amorphous Al2O3 with 7.2 OH per nm², WCl5 adsorbed on a full inhibitor layer of (dimethylamino)trimethylsilane (bound by SiMe3(NMe2) + H* → SiC3H9* + C2H7N; 2.7 per nm²), less one molecule per cell,, 1.11 nm² cell, gas at 10 Pa by transition-state theory on HSE06-D3(BJ)//r2SCAN+rVV10 (remark: not checked against measurements; one patch of a glass that a learned potential made; the slab has a lower form; with estimated vibrations) → log10 θ_mol,eq (fractional, non-reactive) at 400 °C -2.1
an O vacancy near the interface of amorphous Al2O3 on amorphous InGaZn4O7, 2.6 Å into the amorphous InGaZn4O7 from interface 2, at a site bonded to 3 In, Fermi level at the VBM of amorphous InGaZn4O7, against O2 molecules by r²SCAN (remark: one site in one model; not checked against measurements) → formation energy of the +1 charge state 2.25 eV, formation energy of the 0 charge state 3.72 eV
monoclinic HfO2 (P21/c, no. 14), tantalum substitutional on hafnium by r2SCAN with HSE06 band edges (remark: spin-orbit coupling matters here, and is left out; less sure for a partly filled d or f shell; the host's gap may be too narrow; this method missed its lab check) → (+/0) level relative to the valence band maximum 4.48 eV, (+/0) level's depth below the conduction band minimum 1.21 eV, (0/-) level relative to the valence band maximum 4.96 eV, (0/-) level's depth below the conduction band minimum 0.72 eV
H2O* + Cl* → HCl* + OH* step on the (110) surface of Mo by harmonic transition-state theory on RPBE//rev-vdW-DF2 (remark: the saddle is mainly another motion than the bond's breaking) → log10 of the site-normalized forward rate constant in s⁻¹ at unit coverages, 200 °C -0.9, log10 of the site-normalized forward rate constant in s⁻¹ at unit coverages, 300 °C 1.5, log10 of the site-normalized forward rate constant in s⁻¹ at unit coverages, 400 °C 3.1, log10 k_b (s⁻¹ per site, unit coverages) at 300 °C 9.8
the gas-phase reaction In(tBu)Cl2 → InHCl2 + Me2C=CH2 by ωB97M(2)//PBE0-D3(BJ) (remark: not checked against measurements) → ΔH‡ (298 K), one step 211.0 kJ/mol
quartz (SiO2) (P3221, no. 154), carbon substitutional on oxygen, charge 0, spin 1, about C1 symmetry, nucleus: Si with 3 O at 1.61 to 1.62 Å and 1 C at 1.79 Å, 1.79 Å from the atom with the most spin, the lower in isotropic coupling's size of 2 such by PBEsol on HSE06 geometries → site spin magnetisation (Voronoi-cell integration) 0.048 electrons
wurtzite GaN (P63mc), N on Ga's site, in its lowest form at each charge by r²SCAN (remark: not checked against measurements) → lowest of the three principal elastic dipole components, charge +1, Fermi level pinned to the VBM (positive = lattice dilation) -13.6 eV, middle eigenvalue of the elastic dipole tensor, charge state +1, E_F at the valence band maximum (positive for lattice expansion) -13.6 eV, largest principal value of the elastic dipole tensor in charge state +1 with the Fermi level at the VBM (positive for lattice expansion) 1.3 eV
dissociative electron capture by gaseous ZrOF to give ZrF⁻ and atomic oxygen by r2SCAN-D4//ωB97X-D3(BJ) (remark: not checked against measurements) → thermochemical threshold E_th(0 K) 7.02 eV
step MoO2Cl2* + Si* → MoO2Cl* + SiCl* on Mo5Si3(110) with Si termination by harmonic transition-state theory on optB88-vdW//rev-vdW-DF2 (remark: the same calculation in rev-vdW-DF2 missed its lab check on barriers; a lower minimum lies just before the saddle) → log10 of the site-normalized forward rate constant in s⁻¹ at unit coverages, 200 °C 9.9, log10 of the site-normalized forward rate constant in s⁻¹ at unit coverages, 300 °C 10.6, log10 of the site-normalized forward rate constant in s⁻¹ at unit coverages, 400 °C 11.1
a 2-atom Rh cluster on Si(100)-(2×1), with one Cl on each dimer atom, lowest form found, including any reaction with the surface by r2SCAN+rVV10 (remark: this method missed its lab check; an atom lies within the surface; it reacts with the surface, and a lower structure may well be missing) → E_b/n relative to isolated adatoms (positive = attractive) 0.31 eV, E_f/atom, referenced to the bulk metal 0.53 eV, per-atom atomisation energy of the adsorbed cluster into gas-phase atoms, leaving the clean slab 5.26 eV
a regular Si-Si bond near the interface of SiO2 on Si0.75Ge0.25(001) strained to Si, 1.6 Å into the Si0.75Ge0.25 from interface 1, at a site bonded to 1 O + 3 Si by HSE (remark: one site in one model; this method missed its lab check) → effective Hubbard correlation energy U of the defect at charge +1 -0.82 eV
sinoite (Si2N2O), hydrogen in an interstitial position next to hydrogen in an interstitial position, charge +1, spin 1/2, about C1 symmetry, nucleus: Si with 1 O at 1.62 Å and 3 N at 1.72 to 1.73 Å, 2.72 Å from the atom with the most spin by PBEsol on HSE06 geometries (remark: this charge is never the stable one; the isotropic part lacks core polarization) → ²⁹Si a_iso -0.61 MHz, b(²⁹Si) (A∥ = a + 2b) -0.65 MHz